compound; space group; system; functional; result
film of Bi₂MoO₆(100) on La₂Si₂O₇(011); -; -; r2SCAN+rVV10; "work per unit area to separate the interface into two free surfaces 1.22 J m⁻²; shortest nearest-neighbor distance across the interface 2.10 Å; interfacial dipole shift 1.80 eV"
yttrium zirconium nitride Y₅ZrN₆; C2/m; (311) face; DFT-r2SCAN; WF 1.94 eV